Computed values

monoclinic CCl3F3Ge (C2/m, No. 12) / HSE06+D3(BJ) (remark: doubtful: it includes the strain energy of another functional's geometry) / formation energy: -1.36 eV per atom
FeCoNi2B4 (Pm), -3% uniaxial strain along [100] / r2SCAN meta-GGA / longest distance from Co to its first shell of neighbours: 2.146 Å / mean transverse strain: 1.019 %
Mg2TaN3 (C2/c), +1.5% uniaxial strain along [010], other dimensions held / HSE06 hybrid DFT / calculated band gap: 2.67 eV
Nb2CoIrPd8 (P-4m2) / r2SCAN meta-GGA / largest spin moment on one atom: 2.088 μB
trigonal ZnGa2S4 (P-3m1, No. 164), external pressure of 8 GPa / HSE06+D3 / volume: 17.8 Å³ per atom
Mg2Pt4B (Cmmm) / SCAN / calculated band gap: 0.00 eV
tetragonal CsNaTlPO4 (I-4, No. 82) / WC (remark: doubtful) / hole mass (harmonic mean over directions): 4.103 m_e
monoclinic In5BiSe9 (Cm, No. 8) / MS-PBEl / calculated band gap: 0.93 eV
orthorhombic Ca2Zn4AlGa3 (C222, No. 21), cell parameters taken from Ca2Zn4AlSn3 / DFT (PBEsol) / mean distance to the nearest neighbour: 2.753 Å / mean distance from the Ga site to its 8 nearest neighbours: 2.881 Å
tetragonal CdSnSTe (P4/mmm, No. 123) / PET-MAD-S 1.6 (machine-learned potential) / bulk modulus: 53 GPa
tetragonal SiSn (I-4, No. 82) / MS2 / calculated smallest direct gap: 1.359 eV
trigonal V2Re7 (P-3m1, No. 164), -0.8% equibiaxial strain in (0001) / HSE06 hybrid DFT / density of states within about 0.2 eV of the Fermi level: 0.586 states/eV per atom / energy relative to the unstrained cell: 3.767 meV/atom / mean in-plane stress, positive in tension: -4.867 GPa
Zr3GeAs (Cmcm) / r2SCAN meta-GGA / calculated band gap: 0.00 eV
monoclinic HfTaTi2O8 (C2/m, No. 12), +4.5% equibiaxial strain in (001) / DFT (PBEsol) / volume: 11.6 Å³ per atom
trigonal InSnO3 (P-31m, No. 162), -2.4% equibiaxial strain in (0001) / HSE12 / calculated band gap: 2.80 eV
Mg2GdPt9 (R-3m) / DFT (PBEsol) / net magnetic moment: 0.58 μB per atom